DFT results

Crystal & Space group & Theory & Result \\
\hline
monoclinic Ag$_{2}$CeTl$_{2}$Te$_{4}$ & #12 & r²SCAN+rVV10 & calculated bandgap 0.2 eV \\
BaSrGa$_{4}$O$_{8}$ & P-31m, #162 & r2SCAN meta-GGA & average Bader volume per Ba atom 23.8 Å3; average Bader volume per Sr atom 17.5 Å3; average Bader volume per Ga atom 8.8 Å3; average Bader volume per O atom 15.9 Å3 \\
ScTa(PO$_{4}$)$_{2}$(SO$_{4}$) & Cc, #9 & r2SCAN meta-GGA & calculated density 3.43 g/cm3 \\
Sr2Au2Zn3 & C2/m & r2SCAN meta-GGA & elastic modulus c$_{46}$ 2.6 GPa \\
tetragonal RuHfSr$_{2}$O$_{6}$ & #87 & r2SCAN meta-GGA & calculated density 7.10 g/cm3 \\
ScZrMoO$_{6}$ & P4$_{2}$nm, #102 & r²SCAN+U & m$_{n}$* parallel to the (001) plane 6.5 m₀; electron effective mass along the c axis 2.8 m₀ \\
Mn2(BO3)F & Pnma & r²SCAN+U shifted to the HSE06 gap & direct absorption edge (α = 1 μm⁻¹) 5.26 eV; calculated absorption onset relative to the band gap 1.24 eV; direct absorption edge (α = 10 μm⁻¹) 6.17 eV; α at 589 nm (direct transitions only) 0.00 per μm; theoretical maximum power conversion efficiency of a 0.5 μm thick solar cell from direct absorption 0.0 % \\
Y$_{3}$HfIr$_{4}$ & P4/mmm, #123 & r2SCAN meta-GGA & orbital-resolved DOS at E$_{F}$ for Y 4d (eV⁻¹ per Y atom) 0.19; orbital-resolved DOS at E$_{F}$ for Hf 5d (eV⁻¹ per Hf atom) 0.38; orbital-resolved DOS at E$_{F}$ for Ir 5d (eV⁻¹ per Ir atom) 0.38 \\
Y3IrSi2 & Pnma & r2SCAN meta-GGA & minimum Ir–Si interatomic distance 2.48 Å; minimum Y–Ir interatomic distance 2.85 Å \\
matlockite-type CeOBr & - & r²SCAN+rVV10 & in-plane (ab) hole effective mass 11 m₀ \\
FrFePO$_{4}$·6H$_{2}$O & Imm2, #44 & r²SCAN+U & splitting between the top valence band and the next same-spin band 2.01 eV; energy distance to the opposite-spin VBM 1.52 eV \\
MgRh$_{2}$IrO$_{6}$ & R3, #146 & r2SCAN meta-GGA & cell volume per atom 11 A^3/atom \\
CaCo$_{2}$F$_{6}$ & P-31m, #162 & r²SCAN+U & elastic shear modulus 31.0 GPa; elastic modulus (E) 82.7 GPa; Poisson's ratio 0.33; calculated density 3.83 g/cm3; K 80.6 GPa; universal anisotropy index A^U 1.0 \\
Mn$_{3}$TiO$_{6}$ & P1, #1 & r²SCAN+U & calculated derivative of the smallest direct gap with respect to ln V 0.80 eV; volume scaling exponent of the magnetic moment 0.19; K 129 GPa \\
Cs$_{3}$Ca$_{2}$PaO$_{6}$ & C2/m, #12 & r2SCAN meta-GGA & electron band mass 0.64 m₀ \\
Ni7Si2P5 & Pbcn & r2SCAN meta-GGA & N(E$_{F}$) 0.32 per eV per atom \\